Computed values

manganese-doped tetragonal ZrO2 (space group P42/nmc) with Mn on 9.38% of its cation sites and compensating vacancies on 4.69% of its O sites, zero stress, one Zr29Mn3O61 special quasirandom structure (SQS) by LDA (remark: not checked against measurements; an electronic state is unsure) => calculated E_gap (counting any defect levels) 0.90 eV
BaTiO3 (perovskite, 8 f.u. cell, 1 Ga in place of Ti, 1 F in place of O), most stable configuration found, cell and ions fully relaxed, Cm symmetry by DD-PBE0 on r2SCAN+rVV10 geometries (remark: not checked against measurements) => calculated E_gap 3.59 eV
wurtzite AlN with B on 4.17% of the cation sites, (0001) film at +3% biaxial strain, one quasi-random Al46B2N48 cell, uniform polarization reversal through the layered hexagonal structure by HSE06 on r2SCAN+rVV10 geometries => calculated E_gap (at the transition state) 4.56 eV
rutile-phase TiO2 with 1 substitutional Ge on the Ti sublattice per 8-formula-unit supercell, fully strained epitaxial (101) film on SnO2, P1 phase by HSE06 on r2SCAN+rVV10 geometries (remark: not checked against measurements) => calculated E_gap 3.71 eV
perovskite SrHfO3 with 1 Ga substituting for Hf and 1 H interstitial per 8 formula units, lowest-energy configuration found, zero stress, space group P1 by LDA (remark: not checked against measurements) => calculated E_gap 4.21 eV
GaN in the flat-layer P6_3/mmc-type hexagonal structure (planarity imposed), 33.3% of cation sites occupied by In, wz (0001) in-plane lattice, ε∥ = -2%, 1 SQS, Ga32In16N48 by HSE06 on r2SCAN+rVV10 geometries (remark: this method missed its lab check) => calculated E_gap (counting any defect levels) 2.20 eV
bismuth-doped tetragonal ZrO2 (space group P42/nmc) with Bi on 12.5% of its cation sites and compensating vacancies on 3.12% of its O sites, zero stress, one Zr28Bi4O62 special quasirandom structure (SQS) by HSE06 (remark: not checked against measurements; the tetragonal cell is distorted, and is tetragonal only on average) => calculated E_gap (counting any defect levels) 4.44 eV
wurtzite Al0.75Sc0.25N carrying Zn on the cation sublattice at 4.17% site occupancy and O on the anion sublattice at 4.17% site occupancy, σ = 0, Al34Sc12Zn2N46O2 SQS (one configuration), homogeneous P reversal, wurtzite → h-BN-like → inverted wurtzite by HSE06 on r2SCAN+rVV10 geometries => calculated E_gap (at the transition state) 3.12 eV
monolayer WS2 on a polar monolayer of CuGaP2Se6, 2×2 on 1×1 cells, the polar layer strained to fit, the polar layer's dipole away from WS2, which lies on its side without the Cu by HSE06 on r2SCAN+rVV10 geometries (remark: not checked against measurements) => calculated E_gap 1.62 eV
La/Sc co-doped HfO2 (6.25/6.25 cat.%, antipolar o-phase, Pbca) with 3.12% of its O sites vacant for charge balance, zero stress, one Hf28La2Sc2O62 special quasirandom structure (SQS) by r2SCAN (remark: not checked against measurements) => calculated E_gap (counting any defect levels) 4.14 eV
polar orthorhombic HfO2 (space group 29) with cation-site Lu at 6.25% and compensating O vacancies on 1.56% of the O sublattice, cell relaxed to zero stress, single Hf30Lu2O63 SQS, lowest-energy polarization inversion path found with no imposed uniformity, 32 f.u. by HSE06 on r2SCAN+rVV10 geometries => calculated E_gap (at the transition state) 4.95 eV
Ca-doped antipolar orthorhombic Pbca HfO2 with 3.12% Ca on the cation sites and 1.56% charge-compensating O vacancies on the O sites, film constrained in plane to the (111) net of the polar phase, biaxially strained by +3%, own lowest-energy orientation, alloy modeled by one Hf31CaO63 SQS by LDA (remark: not checked against measurements) => calculated E_gap (counting any defect levels) 4.04 eV
ZrO2:Si (Pca2₁, Si on 3.12% of cation sites), no applied stress, Zr31SiO64 quasirandom supercell (one configuration), homogeneous reversal via polar-spacer layer interchange by HSE06 on r2SCAN+rVV10 geometries => calculated E_gap (at the transition state) 5.68 eV
antipolar orthorhombic (Pbca) Hf0.5Zr0.5O2 with Pb on 3.12% of the cation sites and compensating vacancies on 1.56% of the O sites, stress-free, one quasi-random Zr16Hf15PbO63 cell by LDA (remark: not checked against measurements) => calculated E_gap (counting any defect levels) 3.06 eV
tetragonal (P42/nmc) ZrO2 with C on 3.12% of the cation sites, stress-free, one quasi-random Zr31CO64 cell by HSE06 on r2SCAN+rVV10 geometries (remark: not checked against measurements) => calculated E_gap (counting any defect levels) 5.61 eV
superlattice of alternating (111) layers of perovskite SrTiO3 and LaScO3, Pc phase at zero stress, repeating sequence of 1 and 1 cation layers by DD-PBE0 on r2SCAN+rVV10 geometries (remark: not checked against measurements) => calculated E_gap 4.72 eV